Simulation summary

Formula, Case, Functional, Remark, "log10 of the reactive sticking coefficient at 300 °C, neglecting site blocking by the layer"
reaction Ir(cod)(Cp)* → Ir(cyclo[CCH2CH2CHCHCH2CH2CH])(Cp)* + H* on Ir(211) precovered with 7.7 NH per nm², "1.82 nm² cell, cod: 1,5-cyclooctadiene", harmonic transition-state theory on RPBE//rev-vdW-DF2, "any barrier to entering the layer is left out; may be too fast, as any rise to the separated fragments isn't counted", -28.8
O2_ad → 2 O_ad on Ru(0001) with a preadsorbed Cl layer of 5.9 atoms nm⁻², slab cell with a surface area of 1.02 nm², harmonic transition-state theory on rev-vdW-DF2, this method missed its lab check on clean surfaces' barriers; any barrier to entering the layer is left out, 0.0